| Formula | Case | Theory | Remark | Result |
|---|---|---|---|---|
| Sc in place of one Si atom 4.2 Å below the Ru/Si-terminated CsCl-type RuSi(110) surface | - | rev-vdW-DF2 | this method missed its lab check on pure metals | substitution energy (Sc taken from solid Sc, Si returned to solid Si) -0.86 eV |
| In in place of one Ti atom 3.1 Å below the Si/Ti-terminated TiSi(210) surface | axes b < c < a | rev-vdW-DF2 | this method missed its lab check on pure metals | substitution energy (In taken from gaseous InH3 minus 3/2 H2, Ti returned to solid Ti) 1.44 eV; segregation energy (from the like site 5.1 Å deep, negative if this site is favored) -0.51 eV |
| Ag_Si defect 2.1 Å beneath the Sc-terminated (010) surface of ScSi | c shortest, b longest axis (c < a < b) | rev-vdW-DF2 | this method missed its lab check on pure metals | substitution energy (Ag taken from solid Ag, Si returned to solid Si) 1.58 eV; segregation energy (from the like site 5.4 Å deep, negative if this site is favored) -0.20 eV |
| C49-TiSi2(021), Si-terminated, with one top-plane Si replaced by Ir | cell axes ordered a < c < b | r2SCAN+rVV10 on rescaled rev-vdW-DF2 geometries | the same calculation in rev-vdW-DF2 missed its lab check on pure metals; the real surface would probably be partly covered by its own adatoms | substitution energy (Ir taken from solid Ir, Si returned to solid Si) 0.76 eV; segregation energy (from the like site 5.4 Å deep, negative if this site is favored) -0.13 eV |
| Ir in place of one Si atom 3.0 Å below the Co/Si-terminated CoSi(100) surface | - | rev-vdW-DF2 | this method missed its lab check on pure metals; the clean slab may be magnetic | substitution energy (Ir taken from solid Ir, Si returned to solid Si) 2.41 eV |
| Mn in place of one Ru atom 2.3 Å below the Ru(10-11) surface | - | BEEF-vdW on rescaled rev-vdW-DF2 geometries | the same calculation in rev-vdW-DF2 missed its lab check on pure metals | substitution energy (Mn taken from a free Mn atom, Ru returned to solid Ru) -3.42 eV; segregation energy (from the like site 4.4 Å deep, negative if this site is favored) -0.11 eV |
| Ga_Si in NiSi(010) (Ni/Si-terminated, site depth 3.3 Å) | c > a > b cell setting | BEEF-vdW on rescaled rev-vdW-DF2 geometries | the same calculation in rev-vdW-DF2 missed its lab check on pure metals | substitution energy (Ga taken from gaseous GaH3 minus 3/2 H2, Si returned to solid Si) -1.10 eV; segregation energy (from the like site 5.0 Å deep, negative if this site is favored) -0.04 eV |
| Bi_Ti substitutional defect in amorphous Ti38B25N37 | site-averaged | PBEsol on r2SCAN geometries | not checked against measurements; a learned potential made the glass | substitution energy (against bulk Bi and bulk Ti) 5.63 eV |
| Ir in place of one Rh atom 4.0 Å below the Rh(110) surface | - | RPBE on rescaled rev-vdW-DF2 geometries | the same calculation in rev-vdW-DF2 missed its lab check on pure metals | substitution energy (Ir taken from solid Ir, Rh returned to solid Rh) -0.06 eV; segregation energy (from the like site 5.2 Å deep, negative if this site is favored) -0.01 eV |
| Pd_Ni in NiAl(110) (Al/Ni-terminated, site depth 0.2 Å) | - | rev-vdW-DF2 | this method missed its lab check on pure metals | substitution energy (Pd taken from solid Pd, Ni returned to ferromagnetic solid Ni) -0.70 eV; segregation energy (from the like site 4.2 Å deep, negative if this site is favored) -0.52 eV |
| Ir-substituted RuAl(110) (one Al replaced in the terminating Al/Ru plane) | - | BEEF-vdW on rescaled rev-vdW-DF2 geometries | the same calculation in rev-vdW-DF2 missed its lab check on pure metals | substitution energy (Ir taken from solid Ir, Al returned to solid Al) 1.82 eV; segregation energy (from the like site 4.2 Å deep, negative if this site is favored) -0.28 eV |
| K_Ru substitutional defect in amorphous Ru37Ta37N26 | site-averaged | PBEsol on r2SCAN geometries | not checked against measurements; a learned potential made the glass; only 2 sites gave a value | substitution energy (against bulk K and bulk Ru) 4.57 eV |
| Be_Ta substitutional defect in amorphous Ta40W35Si25 | site-averaged | RPBE on r2SCAN geometries | not checked against measurements; a learned potential made the glass; only 2 sites gave a value | substitution energy (against bulk Be and bulk Ta) 0.94 eV |
| Ti-substituted CoSi2(110) (one Co replaced in the terminating Co/Si plane) | - | r2SCAN+rVV10 on rescaled rev-vdW-DF2 geometries | the same calculation in rev-vdW-DF2 missed its lab check on pure metals | substitution energy (Ti taken from solid Ti, Co returned to ferromagnetic solid Co) 0.05 eV |
| Pt_Ni in FM Ni(100) (site depth 1.7 Å) | - | r2SCAN+rVV10 on rescaled rev-vdW-DF2 geometries | the same calculation in rev-vdW-DF2 missed its lab check on pure metals | substitution energy (Pt taken from solid Pt, Ni returned to ferromagnetic solid Ni) -0.17 eV; segregation energy (from the like site 5.2 Å deep, negative if this site is favored) 0.04 eV |
| Rh at one Si site 0.6 Å deep in the Si-terminated hexagonal MoSi2(10-11) slab | - | r2SCAN+rVV10 on rescaled rev-vdW-DF2 geometries | the same calculation in rev-vdW-DF2 missed its lab check on pure metals | substitution energy (Rh taken from solid Rh, Si returned to solid Si) 0.71 eV; segregation energy (from the like site 4.5 Å deep, negative if this site is favored) -0.85 eV |